When a near-interface Ga dangling bond with three N back-bonds at Al2SiO5/GaN(0001) (0.9 Å into the GaN from interface 1, the Ga face, (0001), of GaN against Al2SiO5, total charge 0, reaction: Ga-H → bare Ga + H on a nearby anion) is calculated with r2SCAN + transition-state theory with a kT/h prefactor (remark: one path at one site in one model; not checked against measurements), the log10(kf/s⁻¹) with zero-point energy correction at 125 °C is -12.3 and the log10(kf/s⁻¹) with zero-point energy correction at 400 °C is -1.8.